According to PBEsol+DMFT, neutral antisite rhodium on the arsenic sublattice in ordered RhNiAs0.5P0.5 in P4mm (periodic cell with 24 atoms) has a largest lasting moment of a d shell in the paramagnet of 0.538 μB and a largest instantaneous moment of a d shell of 1.347 μB.
At the HSE06 level, Ga5BAs6 in Pm shows a calculated band gap of 1.15 eV.
According to HSE06, Hf substituting for Sc (12-fold site) in Sc6ZnTe2 in P-62m (1 in 18) has a substitution energy of 0.29 eV.
According to r²SCAN+SOC, neutral antisite tin on the niobium sublattice (14-fold site) in Nb-Fe-Sn compound Nb6FeSn2 in P31m (periodic cell with 27 atoms) has a density of states within about 0.4 eV of the Fermi level of 0.679 states/eV per atom.
At the HSE06 level, BaB6 (barium boride) in Pm-3m shows a calculated widest gap near the Fermi level of 0.277 eV and a calculated gap between filled and empty levels of 0.277 eV.
According to r2SCAN, the (101) facet of Ba-Sr-In compound BaSr2In3 in P4/mmm (slab thickness = 7.7 Å) has a density of states within about 0.2 eV of the Fermi level of 0.562 states/eV per atom.
According to r²SCAN-L, CoPt2 in Cmcm (remark: doubtful: it includes the strain energy of another functional's geometry) has a formation energy of -0.04 eV/atom.
According to PBEsol, HgBa2AsP in Cmc21 has a volume of 30.4 Å³/atom.
At the PBEsol level, LaAlWO6 (lanthanum aluminum tungsten oxide) in P312 shows an elastic constant C33 of 185.0 GPa, an elastic constant C44 of 53.11 GPa, a Poisson's ratio (Hill average) of 0.332, a longitudinal speed of sound in a polycrystal of 5.888 km/s, a transverse speed of sound in a polycrystal of 2.956 km/s and an elastic Debye temperature of 423.3 K.
According to r²SCAN+rVV10, niobium at the indium position in β-InSe in P63/mmc (1 out of 16) has a net spin moment of the cell of 2 μB and a largest spin moment on one atom of 1.291 μB.
According to PET-OMat-S (machine-learned potential), the Sc-Zr-Ru-Ag compound ScZrRuAg in P4mm has a shear modulus (Hill average) of 36.87 GPa, a Young's modulus (Hill average) of 98.87 GPa, an elastic constant C11 of 180.8 GPa, an elastic constant C12 of 62.25 GPa, an elastic constant C13 of 88.46 GPa and an elastic constant C33 of 110.2 GPa.
According to PBEsol, indium at the yttrium position in Y3ScO6 (yttrium scandium oxide) in R-3 (1 out of 12) has a substitution energy of 5.41 eV.
At the PBEsol level, Cd substituting for Zn (12-fold site) in Sc2Cu2Zn3 in C2/m (1 in 12) shows a substitution energy of 0.38 eV.
According to r2SCAN, lutetium at the zirconium position in Cs2Cu2ZrTe4 (cesium copper zirconium telluride) in C222 (1 out of 4) has a substitution energy of 0.39 eV.
According to HSE06, the (110) facet of Ru-Sn compound RuSn4 in Ccce (slab thickness = 11.0 Å) has a density of states within about 0.2 eV of the Fermi level of 0.381 states/eV per atom.
At the HSE06 level, WTaGe2Si2 in P4/mmm (remark: doubtful: it includes the strain energy of another functional's geometry) shows a formation energy of -0.24 eV/atom.